Computed values

[r²SCAN+rVV10] amorphous Hf25.2La7.3Ti2.1O65.5 (remark: a learned potential made the glass): average Hf Born effective charge Z* = 4.91 e, average La Born effective charge Z* = 4.33 e, average O Born effective charge Z* = -2.51 e, average Ti Born effective charge Z* = 4.53 e
[r²SCAN+rVV10] amorphous Nb22.1La9O68.8 (remark: a learned potential made the glass): average La Born effective charge Z* = 4.57 e, average Nb Born effective charge Z* = 5.77 e, average O Born effective charge Z* = -2.45 e
[r²SCAN+rVV10] amorphous In15.1Sn15.1Zn8.5O61.3 (remark: a learned potential made the glass): average In Born effective charge Z* = 3.31 e, average O Born effective charge Z* = -2.11 e, average Sn Born effective charge Z* = 4.01 e, average Zn Born effective charge Z* = 2.19 e
[r²SCAN+rVV10] amorphous Sn28Ga27In27Zn18 oxide (remark: a learned potential made the glass): average Ga Born effective charge Z* = 2.97 e, average In Born effective charge Z* = 3.28 e, average O Born effective charge Z* = -2.07 e, average Sn Born effective charge Z* = 4.00 e, average Zn Born effective charge Z* = 2.20 e
[r²SCAN+rVV10] amorphous GeSbSeS (atomic ratio Ge:Sb:Se:S = 23:6:47:24) (remark: a learned potential made the glass): average Ge Born effective charge Z* = 2.46 e, average S Born effective charge Z* = -1.40 e, average Sb Born effective charge Z* = 2.69 e, average Se Born effective charge Z* = -0.79 e
[r²SCAN+rVV10] amorphous In20.1Ge10.6Ga7.2O62.1 (remark: a learned potential made the glass): average Ga Born effective charge Z* = 2.99 e, average Ge Born effective charge Z* = 3.43 e, average In Born effective charge Z* = 3.29 e, average O Born effective charge Z* = -2.00 e
[r²SCAN+rVV10] amorphous InGeSbSe (atomic ratio In:Ge:Sb:Se = 20:6:21:53) (remark: a learned potential made the glass): average Ge Born effective charge Z* = 2.38 e, average In Born effective charge Z* = 3.25 e, average Sb Born effective charge Z* = 2.13 e, average Se Born effective charge Z* = -2.30 e
[r²SCAN+rVV10] amorphous Hf–Zr–O–N (20.8 at.% Hf, 17.7 at.% Zr, 30.8 at.% O and 30.8 at.% N) (remark: a learned potential made the glass): average Hf Born effective charge Z* = 4.91 e, average N Born effective charge Z* = -3.43 e, average O Born effective charge Z* = -2.79 e, average Zr Born effective charge Z* = 5.01 e
[r²SCAN+rVV10] amorphous Al–La–O–N (21.9 at.% Al, 18.7 at.% La, 56.4 at.% O and 3 at.% N) (remark: a learned potential made the glass): average Al Born effective charge Z* = 2.61 e, average La Born effective charge Z* = 3.97 e, average N Born effective charge Z* = -2.50 e, average O Born effective charge Z* = -2.20 e
[r²SCAN+rVV10] amorphous Ta78Si22 oxide (remark: a learned potential made the glass): average O Born effective charge Z* = -2.34 e, average Si Born effective charge Z* = 4.06 e, average Ta Born effective charge Z* = 6.04 e
[r²SCAN+rVV10] amorphous La59Si36Al5 oxynitride with 21% N (remark: a learned potential made the glass): average Al Born effective charge Z* = 2.69 e, average La Born effective charge Z* = 4.03 e, average N Born effective charge Z* = -2.65 e, average O Born effective charge Z* = -2.30 e, average Si Born effective charge Z* = 3.06 e
[r²SCAN+rVV10] amorphous Hf46Si39La15 oxide (remark: a learned potential made the glass): average Hf Born effective charge Z* = 4.69 e, average La Born effective charge Z* = 4.15 e, average O Born effective charge Z* = -2.12 e, average Si Born effective charge Z* = 3.38 e
[r²SCAN+rVV10] amorphous Ca–O–Al–Si (10.3 at.% Ca, 62.1 at.% O, 6.9 at.% Al and 20.7 at.% Si) (remark: a learned potential made the glass): average Al Born effective charge Z* = 2.71 e, average Ca Born effective charge Z* = 2.36 e, average O Born effective charge Z* = -1.73 e, average Si Born effective charge Z* = 3.10 e
[r²SCAN+rVV10] amorphous Ga16.9In13.6Zn11.9O57.6 (remark: a learned potential made the glass): average Ga Born effective charge Z* = 2.91 e, average In Born effective charge Z* = 3.22 e, average O Born effective charge Z* = -2.05 e, average Zn Born effective charge Z* = 2.14 e
[r²SCAN+rVV10] amorphous Ta24.9Al5.1O70 (remark: a learned potential made the glass): average Al Born effective charge Z* = 3.34 e, average O Born effective charge Z* = -2.36 e, average Ta Born effective charge Z* = 5.92 e
[r²SCAN+rVV10] amorphous Hf59Si23Y18 oxide (remark: a learned potential made the glass): average Hf Born effective charge Z* = 4.79 e, average O Born effective charge Z* = -2.25 e, average Si Born effective charge Z* = 3.47 e, average Y Born effective charge Z* = 3.88 e
[r²SCAN+rVV10] glassy Hf0.92Ge0.08Ox (remark: a learned potential made the glass): average Ge Born effective charge Z* = 3.69 e, average Hf Born effective charge Z* = 5.00 e, average O Born effective charge Z* = -2.45 e
[r²SCAN+rVV10] amorphous In22.6Zn21.7O55.7 (remark: a learned potential made the glass): average In Born effective charge Z* = 3.18 e, average O Born effective charge Z* = -2.12 e, average Zn Born effective charge Z* = 2.12 e
[r²SCAN+rVV10] amorphous Si72Y28 oxynitride with 10% N (remark: a learned potential made the glass): average N Born effective charge Z* = -2.17 e, average O Born effective charge Z* = -1.87 e, average Si Born effective charge Z* = 3.25 e, average Y Born effective charge Z* = 3.65 e
[r²SCAN+rVV10] amorphous Zr16.9Al11.3Hf7O64.8 (remark: a learned potential made the glass): average Al Born effective charge Z* = 3.01 e, average Hf Born effective charge Z* = 4.93 e, average O Born effective charge Z* = -2.37 e, average Zr Born effective charge Z* = 5.05 e
[r²SCAN+rVV10] amorphous Al29Zr9.2O61.8 (remark: a learned potential made the glass): average Al Born effective charge Z* = 2.86 e, average O Born effective charge Z* = -2.04 e, average Zr Born effective charge Z* = 4.68 e
[r²SCAN+rVV10] amorphous Al29.1Mg13.7O57.3 (remark: a learned potential made the glass): average Al Born effective charge Z* = 2.66 e, average Mg Born effective charge Z* = 2.00 e, average O Born effective charge Z* = -1.83 e
[r²SCAN+rVV10] amorphous Ta10.1Nb9.2Ti7.7Ga3.7O69.3 (remark: a learned potential made the glass): average Ga Born effective charge Z* = 3.44 e, average Nb Born effective charge Z* = 6.05 e, average O Born effective charge Z* = -2.44 e, average Ta Born effective charge Z* = 6.07 e, average Ti Born effective charge Z* = 5.00 e
[r²SCAN+rVV10] amorphous Si–Ca–B–O–N (30.9 at.% Si, 8.3 at.% Ca, 4.3 at.% B, 16.4 at.% O and 40.1 at.% N) (remark: a learned potential made the glass): average B Born effective charge Z* = 1.89 e, average Ca Born effective charge Z* = 2.42 e, average N Born effective charge Z* = -2.30 e, average O Born effective charge Z* = -1.99 e, average Si Born effective charge Z* = 3.12 e
[r²SCAN+rVV10] amorphous GeAsSeS (atomic ratio Ge:As:Se:S = 8:28:59:5) (remark: a learned potential made the glass): average As Born effective charge Z* = 1.72 e, average Ge Born effective charge Z* = 2.51 e, average S Born effective charge Z* = -1.35 e, average Se Born effective charge Z* = -1.04 e
[r²SCAN+rVV10] amorphous Sn13.4In11.3Si10.6O64.8 (remark: a learned potential made the glass): average In Born effective charge Z* = 3.28 e, average O Born effective charge Z* = -1.93 e, average Si Born effective charge Z* = 3.33 e, average Sn Born effective charge Z* = 3.96 e
[r²SCAN+rVV10] amorphous Ge8S83Te9 (remark: a learned potential made the glass): average Ge Born effective charge Z* = 2.55 e, average S Born effective charge Z* = -0.36 e, average Te Born effective charge Z* = 1.06 e
[r²SCAN+rVV10] amorphous Zr46Sc22Hf18Al14 oxide (remark: a learned potential made the glass): average Al Born effective charge Z* = 3.06 e, average Hf Born effective charge Z* = 4.99 e, average O Born effective charge Z* = -2.46 e, average Sc Born effective charge Z* = 3.78 e, average Zr Born effective charge Z* = 5.03 e
[r²SCAN+rVV10] amorphous GeSeS (atomic ratio Ge:Se:S = 5:24:71) (remark: a learned potential made the glass): average Ge Born effective charge Z* = 2.35 e, average S Born effective charge Z* = -0.20 e, average Se Born effective charge Z* = 0.09 e
[r²SCAN+rVV10] amorphous Hf–Al–O–N (31.6 at.% Hf, 7.9 at.% Al, 31.5 at.% O and 29 at.% N) (remark: a learned potential made the glass): average Al Born effective charge Z* = 2.92 e, average Hf Born effective charge Z* = 4.82 e, average N Born effective charge Z* = -3.19 e, average O Born effective charge Z* = -2.63 e
[r²SCAN+rVV10] amorphous Li35Si30B27Al8 oxide (remark: a learned potential made the glass): average Al Born effective charge Z* = 2.66 e, average B Born effective charge Z* = 2.13 e, average Li Born effective charge Z* = 1.06 e, average O Born effective charge Z* = -1.61 e, average Si Born effective charge Z* = 3.11 e
[r²SCAN+rVV10] amorphous Si23.4Zn9.3Al4.5O62.8 (remark: a learned potential made the glass): average Al Born effective charge Z* = 2.67 e, average O Born effective charge Z* = -1.67 e, average Si Born effective charge Z* = 3.16 e, average Zn Born effective charge Z* = 2.01 e